rev-vdW-DF2//r2SCAN+rVV10 predicts that the reaction O-H* + Ru(EtCp)(dmpd) → O-Ru(dmpd)* + EtCpH (first ligand exchange; dmpd = 2,4-dimethylpentadienyl) on α-cristobalite SiO2(101) with 4.9 single silanols per nm² (1.63 nm² cell) (remark: r2SCAN+rVV10 missed its lab check on barriers) has an activation energy from the adsorbed state of 1.65 eV, an apparent activation energy (TS relative to the separated reactants) of 0.66 eV, a reverse activation barrier measured from the adsorbed final state of 0.71 eV and a ΔE‡_overall, largest rise from any state to a subsequent one, desorption step included of 2.60 eV.
r2SCAN+rVV10 gives the reaction Ge2H6(g) → Ge2H5* + H* (dissociative adsorption) at the two atoms of one dimer (bare Si and bare Si) on otherwise Cl-covered Si(001)-2×1 (2.36 nm² cell) (remark: this method missed its lab check on barriers) an activation energy from the adsorbed state of 0.30 eV, a ΔE‡ relative to separated reactants of -0.50 eV and a ΔE‡_rev of 2.26 eV.